DFT results

DFT (r2SCAN) run on NaBa4Sb3O12 [Im-3m] finished: bulk modulus B0 = 120 GPa
DFT (r2SCAN) run on BaTiO3 [C2/c] finished: mean Ba Bader volume = 24.8 Å^3, mean Ti Bader volume = 8.7 Å^3, mean O Bader volume = 18.5 Å^3
DFT (r2SCAN) run on CaCuN [P4/mmm, no. 123] finished: size of the Cu NMR quadrupolar coupling CQ = 51.5 MHz, highest zero-field quadrupole resonance frequency of the Cu nuclei = 25.8 MHz, electric field gradient (EFG) Vzz at nitrogen nuclei = 3.96 ×10²¹ V/m², quadrupole asymmetry parameter for nitrogen = 0.00, size of the N NMR quadrupolar coupling CQ = 1.96 MHz, highest zero-field quadrupole resonance frequency of the N nuclei = 1.47 MHz
DFT (r2SCAN) run on Mg5AuZn2 [I4/mcm, no. 140] (remark: metallic, and in good metals electrons carry most of the heat) finished: B/G = 1.89, longitudinal sound velocity = 4.46 km/s, transverse wave speed cT = 2.48 km/s, Debye sound velocity vD = 2.77 km/s, θD = 308 K, amorphous limit of the lattice thermal conductivity = 0.74 W/(m K)
r2SCAN+rVV10 run on Pd2SnO6 [C2/m, no. 12] finished: hole eff. mass (24° from [101]) = 1.6 m_0, b-axis hole mass mh,b = 4.0 m_0, hole eff. mass (17° from [10−1]) = 8.1 m_0
DFT (r2SCAN) run on YCu2Zn5 [Immm, no. 71] finished: mean Y Bader volume = 16.4 Å^3, mean Cu Bader volume = 15.9 Å^3, mean Zn Bader volume = 15.7 Å^3
DFT (r2SCAN) run on MgTaMn4 [F-43m, no. 216] finished: ε′(633 nm) = -5.9, ε2 at 633 nm = 30
DFT (r2SCAN) run on Cu3SeS2 [Cmcm, no. 63] finished: volume per atom = 18.0 Å³/atom
DFT (r2SCAN) run on Y2MgPd3Al4 [P-4m2] finished: DOS at the Fermi level = 0.63 per eV per atom
hybrid DFT (HSE06) run on S4N2 [P42nm, no. 102] finished: computed VBM–CBM gap = 2.12 eV
DFT (r2SCAN) run on BaNiGa [P21/c] finished: L* = 74, CIE a* = 2, CIELAB b* = 0.00, metric chroma C*ab = 2
DFT (r2SCAN) run on Sr3CaSn4O12 [Pm] finished: electric field gradient (EFG) Vzz at calcium nuclei = -2.67 ×10²¹ V/m², quadrupole asymmetry parameter for calcium = 0.09, size of the Ca NMR quadrupolar coupling CQ = 2.63 MHz, highest zero-field quadrupole resonance frequency of the Ca nuclei = 0.563 MHz
DFT (r2SCAN) run on Pd6Pt3Ga [P21/m] finished: volume per atom = 14.9 Å³/atom
hybrid DFT (HSE06) run on Mn2V2O7 [P21/c, no. 14] finished: computed smallest direct gap = 2.69 eV; vs experimental value: Mn2V2O7 (phase not stated): smallest direct gap = 1.75 eV (film, optical direct transition)
DFT (r2SCAN) run on BaLaMg4Pt2 [Amm2, no. 38] finished: size of the La NMR quadrupolar coupling CQ = 48.9 MHz, highest zero-field quadrupole resonance frequency of the La nuclei = 10.4 MHz
DFT (r2SCAN) run on HfZrV2As2 [I4mm] finished: computed band gap with SOC = 0.00 eV
hybrid DFT (HSE06) run on CsCo2PuCl8 [R32] finished: computed VBM–CBM gap = 3.34 eV
r2SCAN+U+rVV10 run on TlCu(SO4)(OH) [P21/m, no. 11] finished: E above hull = 0.0 meV per atom, density = 5.62 g/cc, E_form (SOC) = -1.273 eV/atom
DFT (r2SCAN) run on LaMnCoGe2 [I-4m2, no. 119] finished: bulk modulus B0 = 91 GPa
r2SCAN+U run on Ca2NiPtO6 [P21/c] finished: bulk modulus B0 = 142 GPa
DFT (r2SCAN) run on MgCoSn [P4/nmm, no. 129] finished: E_f = -0.04 eV/atom
r2SCAN+rVV10 run on Mn(C3H6O)2(SCN)2 [P-1, no. 2] finished: E_f = -0.28 eV/atom
DFT (r2SCAN) run on La4MgZn [P4/mmm] finished: maximum ρλ over the transport axes = 33.0 ×10⁻¹⁶ Ω m², degree of spin polarization of the current = 21 %
r2SCAN+rVV10 run on C7H10CuF6NS2 [C2/c, no. 15] finished: 2p orbital population per N atom (occupied states) = 3.2, occupied N 2p band center relative to the valence band maximum = -5.59 eV, 1s orbital population per H atom (occupied states) = 0.7, occupied H 1s band center relative to the valence band maximum = -4.82 eV, 3d orbital population per Cu atom (occupied states) = 9.4, occupied Cu 3d band center relative to the valence band maximum = -2.67 eV